Calculated properties

Q: What does r²SCAN+U+rVV10 give for Fr4CoO4 (C2/m)?
A: The electric field gradient Vzz at Co is 0.91 ×10²¹ V/m², the quadrupole asymmetry parameter for cobalt is 0.31, the Co quadrupolar coupling constant CQ (absolute value) is 9.29 MHz, the highest NQR transition frequency for Co is 1.97 MHz, the electric field gradient Vzz at O is -8.42 ×10²¹ V/m² and the quadrupole asymmetry parameter for oxygen is 0.71.

Task: estimate the r2SCAN result for Y4MgZn2Al (#166) (remark: metallic, and in good metals electrons carry most of the heat).
Answer: electronic thermal conductivity LσT at 300 K (Wiedemann–Franz) 15 W m⁻¹ K⁻¹, K/G 1.64, longitudinal speed of sound 4.78 km/s, speed of sound (transverse waves) 2.77 km/s, vm 3.07 km/s, Debye temperature 317 K and minimum phonon thermal conductivity 0.69 W m⁻¹ K⁻¹

Q: What does r2SCAN give for BaAuGa (#187)?
A: The energy width ΔE of the hyperbolic window is 0.00 eV and the mean imaginary dielectric constant ε₂ due to interband transitions at wavelengths of 800 to 2500 nm is 31.

Task: estimate the r2SCAN result for NbWPd (P4/nmm).
Answer: ρλ along the worst axis 17.2 ×10⁻¹⁶ Ω m²

Q: What does r2SCAN give for KBe2InF8 (#12)?
A: The Be quadrupolar coupling constant CQ (absolute value) is 0.580 MHz, the highest NQR transition frequency for Be is 0.291 MHz, the electric field gradient Vzz at In is -2.73 ×10²¹ V/m², the quadrupole asymmetry parameter for indium is 0.72, the In quadrupolar coupling constant CQ (absolute value) is 51.0 MHz and the highest NQR transition frequency for In is 8.12 MHz.

Q: What does r²SCAN+rVV10 give for BiSn3Te6 (#11)?
A: The average Bi Bader charge is 0.77 e, the average Sn Bader charge is 0.76 e and the average Te Bader charge is -0.51 e.

Task: estimate the r2SCAN result for Rb2Tl3Br5 (#12).
Answer: bandgap (r2SCAN, SOC not included) 2.88 eV

Task: estimate the HSE06 result for CuInTiS3 (#63).
Answer: computed electronic band gap 0.37 eV